Computed values

1. Ir3Se8 (R-3), dilute Cu solute: r2SCAN meta-GGA (remark: it replaces Ir; with a chemical potential of -1.3 eV for the replaced atom) heat of solution ΔH_sol from the pure element -0.75 eV
2. Ta2Ni21B6 (Fm-3m), dilute O solute on B's site: r2SCAN meta-GGA (remark: with a chemical potential of -1.04 eV for the replaced atom) heat of solution ΔH_sol from the pure element 0.20 eV
3. Ta5N6 (P63/mcm), dilute Si solute: r2SCAN meta-GGA (remark: it replaces Ta; with a chemical potential of -1.7 eV for the replaced atom) heat of solution ΔH_sol from the pure element 0.32 eV
4. cubic Sc2Co21B6 (Fm-3m), dilute Zn impurity: r2SCAN meta-GGA (remark: it replaces Co; with a chemical potential of 0.0 eV for the replaced atom) heat of solution ΔH_sol from the pure element -0.17 eV
5. ThSi2-type yttrium disilicide, dilute Ba impurity: r2SCAN meta-GGA (remark: it replaces Y; with a chemical potential of -1.93 eV for the replaced atom) heat of solution ΔH_sol from the pure element -0.63 eV
6. D03 Fe3Co (Fm-3m), dilute Al impurity: r2SCAN meta-GGA (remark: it replaces Co; with a chemical potential of -0.46 eV for the replaced atom) heat of solution ΔH_sol from the pure element -0.69 eV
7. tetragonal SrCo2Ge2 (I4/mmm), dilute As impurity: r2SCAN meta-GGA (remark: it replaces Ge; with a chemical potential of -0.37 eV for the replaced atom) heat of solution ΔH_sol from the pure element -1.06 eV
8. ScAu (Pm-3m), dilute Mn solute: r2SCAN meta-GGA (remark: it replaces Au; with a chemical potential of -1.28 eV for the replaced atom) heat of solution ΔH_sol from the pure element 0.14 eV
9. cubic Mn (manganese metal) (I-43m), dilute Sc impurity: r2SCAN meta-GGA (remark: it replaces Mn) heat of solution ΔH_sol from the pure element -0.59 eV, volume change 6.9 Å³ per solute atom, μ_solute 0.3 Bohr magnetons
10. TbAgPb (P63mc), dilute Mn solute: r2SCAN meta-GGA (remark: it replaces Ag; with a chemical potential of -0.21 eV for the replaced atom) heat of solution ΔH_sol from the pure element 0.35 eV
11. CuAu-I-type MnPd, dilute Si impurity: r2SCAN meta-GGA (remark: it replaces Mn; with a chemical potential of -0.74 eV for the replaced atom) heat of solution ΔH_sol from the pure element -0.06 eV
12. L12 MnNi3 (Pm-3m), dilute Si solute: r2SCAN meta-GGA (remark: it replaces Mn; with a chemical potential of -0.81 eV for the replaced atom) heat of solution ΔH_sol from the pure element -1.64 eV
13. orthorhombic LuPt2Si (Pnma), dilute Mn impurity: r2SCAN meta-GGA (remark: it replaces Lu; with a chemical potential of -2.64 eV for the replaced atom) heat of solution ΔH_sol from the pure element -0.33 eV
14. cubic TaW7 (Im-3m), dilute Si impurity: r2SCAN meta-GGA (remark: it replaces W; with a chemical potential of 0.0 eV for the replaced atom) heat of solution ΔH_sol from the pure element 0.58 eV
15. NiPt3Si4 (P21/m), dilute B solute on Si's site: r2SCAN meta-GGA (remark: with a chemical potential of -0.37 eV for the replaced atom) heat of solution ΔH_sol from the pure element 0.84 eV
16. hexagonal Zr3GaC2 (P63/mmc), dilute O_C center: r2SCAN meta-GGA (remark: with a chemical potential of -1.42 eV for the replaced atom) heat of solution ΔH_sol from the pure element -5.19 eV